| Compound | System | Theory | Remark | Infrared intensity (per cell, field normal to the surface) [km/mol] |
|---|---|---|---|---|
| amorphous SiO2 surface carrying 4.1 × 10¹⁴ OH/cm² | band of the bend of OH bonded to Si (the higher in wavenumber of 2 such; one mode per cell) at the reacting site after the step O-H* + O-Hf(OH)3* → (O)2Hf(OH)2* + H2O (earlier: HfCl4 binds at O-H and loses Cl as HCl, then H2O replaces the grafted group's Cl with OH, releasing HCl (three times)), cell area 1.5 nm² | rev-vdW-DF2 | not checked against measurements; one small patch, and a learned potential made the glass; the product may have lower forms | 1.5 |